Q: What does PET-OMat-S (machine-learned potential) give for Sc3IrRuTl in I4/mmm?
A: The ΔHf is -0.66 eV atom⁻¹.

Q: What does MACE-MPA-0 (machine-learned potential) give for TaBiSrBaO6 in Cm?
A: The ΔHf is -2.69 eV atom⁻¹.